crystal	symmetry	case	functional	remark	result
In6N2P3Sb	Pm	-	OFR2	doubtful: it includes the strain energy of another functional's geometry	energy of formation -0.09 eV per atom
BaCa2CdSi2O8	P-3m1	on the lattice of BaCa2MgSi2O8	HSE	-	theoretical smallest direct gap 6.354 eV
Hf2OsIn	P4/mmm	on the lattice of Hf2FeIn	HSE12	doubtful	mean Fermi velocity 4.283 10⁵ m/s
WMoP2As2	Cm	+2.25% biaxial strain in the (010) plane, other dimensions held	PET-OMat-S (machine-learned potential)	-	energy relative to the unstrained cell 17.33 meV/atom; mean in-plane stress, positive in tension 7.310 GPa
TaSn3SSe7	P3m1	-	SCAN	-	theoretical band gap 0.00 eV
Pt6GaGe	I-42m	-1.6% biaxial strain in the (001) plane	PBEsol+SOC	-	density of states within about 0.2 eV of the Fermi level 0.621 states/eV per atom
SrMg2La	Fm-3m	-	HSE	doubtful: it includes the strain energy of another functional's geometry	energy of formation -0.08 eV per atom
In3Ga5P6As2	R3m	-	PET-OMAD-S (machine-learned potential)	-	shear modulus (Hill average) 34.60 GPa; Young's modulus (Hill average) 88.74 GPa; elastic constant C11 118.5 GPa; elastic constant C12 43.97 GPa; elastic constant C13 38.01 GPa; elastic constant C33 135.8 GPa
Ge2Sn3C3	Pm	-0.75% uniaxial strain along [100]	r²SCAN	-	volume 17.8 Å³ per atom
Ti3VC3N	R3m	-	r2SCAN+D3(BJ)	-	energy of formation -1.22 eV per atom
Ga2TeS	P3m1	P3m1 order with 17% unlike pairs	vdW-DF3-opt1	doubtful: it includes the strain energy of another functional's geometry	energy relative to the P-3m1 order with 0% unlike pairs 0.491 meV/atom
orthorhombic tridymite (silica)	C2221	-2% uniaxial strain along [100]	HSE	doubtful	hole mass (harmonic mean over directions) 2.705 m_e
Ti4Ni3	P6/mmm	-	r2SCAN+rVV10	-	volume 13.4 Å³ per atom
Li4BaAs2	R-3m	-	RPA@r2SCAN	-	energy of formation -0.98 eV per atom
WNb3Se8	P-6m2	-	HSE06+D3(BJ)	doubtful: it includes the strain energy of another functional's geometry	energy of formation -0.85 eV per atom
Ir4Cu3Al	I4/mmm	-	PET-OMAD-S (machine-learned potential)	-	bulk modulus 246 GPa